{"compound": "InTlCaBrCl3", "space_group": "#8", "method": "HSE06", "remark": "doubtful: it includes the strain energy of another functional's geometry", "enthalpy of mixing ΔH_mix from the Cm end members CaTlInBr4 and CaTlInCl4 [meV atom⁻¹]": 4.124}
{"compound": "InTlCaBr2Cl2", "space_group": "#8", "method": "LDA", "remark": "doubtful: it includes the strain energy of another functional's geometry", "enthalpy of mixing ΔH_mix from the Cm end members CaTlInBr4 and CaTlInCl4 [meV atom⁻¹]": 3.229}